We ran r²SCAN+rVV10+SOC on a substitutional In impurity at the Si site (In<sub>Si</sub>) (site 3 of 3) in Y<sub>2</sub>Ir<sub>3</sub>Si<sub>5</sub> (C2/c) (1 in 20) and found that its electronic density of states near the Fermi level (within about 0.4 eV) is 0.322 states/eV per atom.
When a substitutional Ti impurity at the Sc site (Ti<sub>Sc</sub>) (next to 3 As, 1 Ge and 2 Se) in Sc<sub>4</sub>GeAs<sub>2</sub>Se (P2/m) (12.5% Ti) is calculated with HSE12s, the electronic density of states near the Fermi level (within about 0.4 eV) is 0.218 states/eV per atom.
We ran HSE on the neutral H interstitial (H<sub>i</sub>) in MoNiB<sub>2</sub> (P2<sub>1</sub>/m) (32-atom cell) and found that its electronic density of states near the Fermi level (within about 0.4 eV) is 0.193 states/eV per atom.
When a substitutional Ca impurity at the Au site (Ca<sub>Au</sub>) in Nb<sub>3</sub>Au (Pm-3n) (1 in 8) is calculated with BEEF-vdW, the electronic density of states near the Fermi level (within about 0.4 eV) is 1.174 states/eV per atom.
We ran PBEsol+D3(BJ) on a neutral Bi interstitial in AuBiAs (P213) (24-atom cell) and found that its electronic density of states near the Fermi level (within about 0.4 eV) is 0.392 states/eV per atom.
We ran TASK on a neutral Ir-on-Pt antisite (IrPt) in La₈RuIrPt₂ (P2/m) (24-atom supercell) and found that its electronic density of states near the Fermi level (within about 0.4 eV) is 0.820 states/eV per atom.
We ran HISS on a neutral Au-on-In antisite (Au<sub>In</sub>) (next to 1 Ag, 1 Au, 3 In and 4 Ni) in Ni<sub>4</sub>AuAgIn<sub>6</sub> (P2/m) (36-atom cell) and found that its electronic density of states near the Fermi level (within about 0.4 eV) is 0.351 states/eV per atom.
We ran r²SCAN on ordered ScPt<sub>5</sub>Sb<sub>0.5</sub>As<sub>0.5</sub> (I4/mmm) (remark: doubtful: the average over energy may be far from the value at the Fermi level itself, and can even change the other way) and found that its electronic density of states near the Fermi level (within about 0.4 eV) is 0.218 states/eV per atom.
When a neutral W vacancy in Nb2WS5Se (Cm) (36-atom cell) is calculated with HISS, the electronic density of states near the Fermi level (within about 0.4 eV) is 0.360 states/eV per atom.
We ran r²SCAN on a substitutional Sn impurity at the Al site (Sn<sub>Al</sub>) (site 2 of 8) in Zr<sub>3</sub>NbAl<sub>12</sub> (P4mm) (1 in 24) and found that its electronic density of states near the Fermi level (within about 0.4 eV) is 0.308 states/eV per atom.
When a substitutional Pt impurity at the Ni site (Pt<sub>Ni</sub>) in PdNiZn<sub>5</sub> (P4/mmm) (1 in 4) is calculated with AM05, the electronic density of states near the Fermi level (within about 0.4 eV) is 0.331 states/eV per atom.
When ordered Ba<sub>0.5</sub>Ca<sub>0.5</sub>Pd<sub>5</sub> (Pmmm) is calculated with GGA-PBEsol, the electronic density of states near the Fermi level (within about 0.4 eV) is 0.849 states/eV per atom.
When a substitutional Zn impurity at the Pt site (Zn<sub>Pt</sub>) in CaF2-type PtAl<sub>2</sub> (25% Zn) is calculated with optB88-vdW, the electronic density of states near the Fermi level (within about 0.4 eV) is 0.357 states/eV per atom.
We ran HSE on a neutral vacant In site (Va<sub>In</sub>) (next to 2 Hg and 4 Te) in In<sub>4</sub>HgTe<sub>3</sub> (P2/c) (32-atom cell) and found that its electronic density of states near the Fermi level (within about 0.4 eV) is 0.314 states/eV per atom.
We ran r²SCAN on a substitutional Ga impurity at the B site (Ga<sub>B</sub>) (7-fold site) in FeB<sub>4</sub> (P6<sub>3</sub>/mmc) (1 in 32) and found that its electronic density of states near the Fermi level (within about 0.4 eV) is 0.235 states/eV per atom and its spin polarization near E<sub>F</sub> is -16.01 %.
We ran GAM on a neutral Y-on-Al antisite (Y<sub>Al</sub>) (5-fold site) in YAl<sub>6</sub> (P4/nbm) (28-atom cell) and found that its electronic density of states near the Fermi level (within about 0.4 eV) is 0.402 states/eV per atom.
We ran r²SCAN+SOC on a neutral Hf-on-Ti antisite (Hf<sub>Ti</sub>) (site 2 of 3) in HfTi<sub>5</sub>N<sub>6</sub> (P4/mmm) (48-atom cell) and found that its electronic density of states near the Fermi level (within about 0.4 eV) is 0.401 states/eV per atom.
We ran AM05 on a substitutional Sn impurity at the Ge site (Sn<sub>Ge</sub>) (site 1 of 2) in Si<sub>4</sub>CGe<sub>3</sub> (P-4m2) (1 in 12) and found that its electronic density of states near the Fermi level (within about 0.4 eV) is 0.114 states/eV per atom.
When a neutral Si-on-Rh antisite (Si<sub>Rh</sub>) in Ti<sub>2</sub>RhSi<sub>2</sub> (P4/mbm) (30-atom cell) is calculated with GGA-PBEsol, the electronic density of states near the Fermi level (within about 0.4 eV) is 0.654 states/eV per atom.
When Cu substituting for Ni in NiSe (R-3m) (1 in 14) is calculated with MGGAC, the electronic density of states near the Fermi level (within about 0.4 eV) is 0.752 states/eV per atom.
When Ta2Mo4B3C (Amm2) is calculated with rSCAN, the electronic density of states near the Fermi level (within about 0.4 eV) is 0.503 states/eV per atom.
When Ga substituting for Si (9-fold site) in PdNi2Si4 (R-3m) (1 in 16) is calculated with rMS-RPBEl, the electronic density of states near the Fermi level (within about 0.4 eV) is 0.274 states/eV per atom.
We ran MS-PBEl on TiNb<sub>2</sub>N<sub>3</sub> (P-6m2) and found that its electronic density of states near the Fermi level (within about 0.4 eV) is 0.436 states/eV per atom.
We ran r²SCAN on Y<sub>8</sub>SbB<sub>18</sub> (R3m) (middle pair) and found that its electronic density of states near the Fermi level (within about 0.4 eV) is 0.265 states/eV per atom.